Computed values

Compound  Symmetry  Functional  Remark  Highest zone-center phonon [cm⁻¹]
Rb₂ZrCl₂I₄  C2/m, monoclinic  PET-OMAD-S (machine-learned potential)  without LO-TO splitting  308